orthorhombic BrO<sub>3</sub>RbSb<sub>2</sub> (Fmm2) by r²SCAN → magnetic moment per atom 0.00 μ_B/atom
orthorhombic Fe<sub>2</sub>Si<sub>3</sub>Y<sub>3</sub> (Cmcm) by r²SCAN → magnetic moment per atom 0.00 μ_B/atom
triclinic KMn<sub>2</sub>O<sub>5</sub> (P-1) by PBE → magnetic moment per atom 0.13 μ_B/atom
Eu2AlSiO6 (I4/mmm) by r²SCAN (remark: the magnetic order is undecided) → magnetic moment per atom 1.30 μ_B/atom
1T-CCl<sub>2</sub>Lu<sub>2</sub> by r²SCAN → magnetic moment per atom 0.00 μ_B/atom
monoclinic BaFe<sub>2</sub>O<sub>2</sub>Se<sub>2</sub> (C2/m) by r²SCAN → magnetic moment per atom 0.00 μ_B/atom
orthorhombic B<sub>3</sub>N<sub>3</sub>PaU<sub>2</sub> (Cmcm) by r²SCAN → magnetic moment per atom 0.00 μ_B/atom
monoclinic Hf<sub>5</sub>Se<sub>12</sub>Sn<sub>2</sub> (C2/m) by r2SCAN+rVV10 → magnetic moment per atom 0.00 μ_B/atom
rhombohedral Ga<sub>4</sub>Se<sub>2</sub>Si (R3m) by PBE → magnetic moment per atom 0.00 μ_B/atom
monoclinic BrH<sub>3</sub>Si (P2<sub>1</sub>/c) by r2SCAN+rVV10 → magnetic moment per atom 0.00 μ_B/atom
trigonal Cs<sub>2</sub>GdI<sub>6</sub>Rb (P31c) by PBE → magnetic moment per atom 0.70 μ_B/atom
cubic HfNi (Fd-3m) by r²SCAN → magnetic moment per atom 0.00 μ_B/atom
rhombohedral Ca<sub>4</sub>NiO<sub>5</sub> (R-3m) by r2SCAN+U → magnetic moment per atom 0.00 μ_B/atom
rhombohedral EuLi<sub>4</sub>Pb<sub>2</sub>Sr (R-3m) by r²SCAN → magnetic moment per atom 0.00 μ_B/atom
Cs2Li4Mo3O12 (P1) by r²SCAN → magnetic moment per atom 0.00 μ_B/atom
tetragonal AcAl<sub>2</sub>LaO<sub>6</sub> (I4/mmm) by r²SCAN → magnetic moment per atom 0.00 μ_B/atom